DFT results

Al1 Ti3 (I4/mmm, tetragonal); DFT (r2SCAN); lattice constant a: 3.959 Å; lattice constant c: 8.492 Å; density: 4.257 g/cm³; mean distance to the nearest neighbour: 2.799 Å; shortest distance between two atoms: 2.799 Å; vs observed: Al1 Ti3 (P63/mmc): density = 4.2 g/cm³
Mo2 Nb1 Re1 Te8 (Pmm2, orthorhombic), substitutional bismuth on the tellurium site (Bi_{Te}) (site 4 of 4), on 1 of 32 sublattice sites; r²SCAN+rVV10; lattice constant a: 3.575 Å; lattice constant b: 14.02 Å; lattice constant c: 6.165 Å; mean distance from the doped site to its 3 nearest neighbours: 2.848 Å; change in volume per atom: -0.607 %
Al1 As4 Ga5 Sb2 (P3m1, trigonal); DFT (r2SCAN); lattice constant a: 4.108 Å; lattice constant c: 20.34 Å
Al5 Fe4 Ir1, slab model of the (110) surface, thickness ≈ 8 Å; DFT (PBEsol); lattice constant a: 4.076 Å; lattice constant b: 14.31 Å; mean distance to the nearest neighbour: 2.475 Å; height between the outermost atoms: 6.563 Å